{"compound": "CoPd3Ni4", "space_group": "No. 12", "method": "r2SCAN+rVV10", "DOS within ~0.4 eV of EF [states/eV per atom]": 1.028, "near-EF spin polarization [%]": -71.71, "largest on-site spin moment [μB]": 2.194}
{"compound": "AuSnBi", "space_group": "No. 216", "system": "(110) surface, 4.8 Å thin film", "method": "DFT-PBEsol", "workfunction [eV]": 4.22}
{"compound": "Sc3IrGa5", "space_group": "No. 157", "system": "neutral point defect Ir_Sc, pure-element reservoirs, 27-atom supercell", "method": "DFT-PBEsol", "ΔEf [eV]": 2.39}
{"compound": "Ag2V3S6Te", "space_group": "No. 189", "system": "(10-10) surface, 4.7 Å thin film", "method": "SG4", "remark": "doubtful: it includes the strain energy of another functional's geometry", "specific surface energy [J m-2]": 1.12}
{"compound": "ScPtGa", "space_group": "No. 62", "system": "point defect Ti_Sc, 1 of 8 replaced", "method": "DFT-r2SCAN", "DOS within ~0.4 eV of EF [states/eV per atom]": 0.464}
{"compound": "CdHg4Se2Te3", "space_group": "No. 160", "system": "(11-20) surface, 6.8 Å thin film", "method": "DFT-PBEsol", "conduction band minimum below the vacuum level [eV]": 4.31}
{"compound": "CaLaPdCu", "space_group": "No. 216", "system": "neutral point defect v_Ca, supercell size: 32 atoms", "method": "DFT-r2SCAN", "average nearest-neighbor outward relaxation at the defect site [Å]": 0.174, "maximum atomic displacement in the host lattice [Å]": 0.176}
{"compound": "K2PbSSe", "space_group": "No. 11", "system": "(010) surface, 4.3 Å thin film", "method": "DFT-HSE06", "calculated minimum direct band gap [eV]": 2.959}
{"compound": "YPd4Zn8", "space_group": "C2/m", "method": "N12", "DOS within ~0.4 eV of EF [states/eV per atom]": 0.447}
{"compound": "Pt5Cu7", "space_group": "P3m1", "method": "PET-OMat-S (machine-learned potential)", "ΔHf [eV atom⁻¹]": -0.11}
{"compound": "La2Cu2GeSn", "space_group": "No. 187", "system": "(11-20) surface, 4.4 Å thin film", "method": "DFT-HSE06", "remark": "doubtful: it includes the strain energy of another functional's geometry", "specific surface energy [J m-2]": 1.08}
{"compound": "BaCuGa2", "space_group": "Cmcm", "system": "(001) surface, 10.6 Å film", "method": "HSE12s", "calculated E_gap [eV]": 0.00}